Crystal & Space group & Theory & Remark & Bulk-to-shear modulus ratio & Longitudinal speed of sound [km/s] & Shear-wave speed c$_{s}$ [km/s] & Average sound velocity [km/s] & Θ$_{D}$ [K] & κ$_{min}$ [W/(m K)] \\
\hline
Hf3Mo2Pd & Cmmm & r²SCAN & metallic, and in good metals electrons carry most of the heat & 2.85 & 4.34 & 2.13 & 2.39 & 271 & 0.70 \\
YFe$_{2}$AsN & Cmcm & r²SCAN & metallic, and in good metals electrons carry most of the heat & 1.84 & 5.83 & 3.27 & 3.64 & 449 & 1.2 \\